- monoclinic BiSbSeTe$_{2}$ (space group P2$_{1}$/m, monoclinic), nanosheet, 2 layers: rev-vdW-DF2 E$_{vac}$ − E$_{CBM}$ 4.53 eV
- magnesium oxide, (110)-oriented surface, 4.5 Å film: PBEsol E$_{vac}$ − E$_{CBM}$ 3.33 eV; vs observed: MgO (Fm-3m): electron affinity 1 eV
- Pb4SSeTe2 (space group C2/m), (010) surface, 4.4 Å film: r²SCAN E$_{vac}$ − E$_{CBM}$ 3.28 eV
- rhombohedral Ga$_{2}$Al$_{3}$P$_{3}$As$_{2}$ (space group R3m, rhombohedral), (11$\bar{2}$0)-oriented surface, 7.9 Å film: PBE E$_{vac}$ − E$_{CBM}$ 4.17 eV
- monoclinic InAlS$_{3}$ (space group Cm, monoclinic), nanosheet, 3 layers: PBE+D3(BJ) (remark: doubtful) E$_{vac}$ − E$_{CBM}$ 5.51 eV
- α-Ga2O3 (space group R-3c), (0001) surface, 6.7 Å film: r²SCAN E$_{vac}$ − E$_{CBM}$ 3.58 eV; vs observed: Ga2O3 (C2/m): electron affinity 4 eV
- rutile GeO2 (space group P42/mnm), (001) surface, 4.3 Å film: PBE E$_{vac}$ − E$_{CBM}$ 6.18 eV
- HfZrN$_{2}$Cl$_{2}$, Ti$_{Zr}$ in a sheet, 1 in 4: PBEsol (remark: doubtful) E$_{vac}$ − E$_{CBM}$ 4.92 eV
- wurtzite zinc sulfide (space group P6$_{3}$mc, hexagonal), (10$\bar{1}$0)-oriented surface, 13.1 Å film: PBEsol E$_{vac}$ − E$_{CBM}$ 3.74 eV; vs observed: ZnS (phase not stated): electron affinity 3.9 eV (300 K)
- In2AlPAs2 (space group Imm2), (010) surface, 12.5 Å film: HSE06@PBE E$_{vac}$ − E$_{CBM}$ 3.61 eV
- monoclinic Sn$_{3}$S$_{2}$Se$_{4}$ (space group C2/m, monoclinic), nanosheet, 2 layers: PBE E$_{vac}$ − E$_{CBM}$ 5.21 eV
- Sn$_{2}$SeS$_{3}$, nanosheet: PBEsol E$_{vac}$ − E$_{CBM}$ 5.36 eV
- Al4InGaSe6, sheet: PBEsol (remark: doubtful) E$_{vac}$ − E$_{CBM}$ 3.90 eV
- orthorhombic Ge$_{2}$Si (space group Imma, orthorhombic), (100)-oriented surface, 4.0 Å film, hydrogen-capped: r²SCAN E$_{vac}$ − E$_{CBM}$ 2.71 eV
- InTe, sheet: PBE E$_{vac}$ − E$_{CBM}$ 4.07 eV
- Sb2SeTe2, sheet: LAK E$_{vac}$ − E$_{CBM}$ 3.90 eV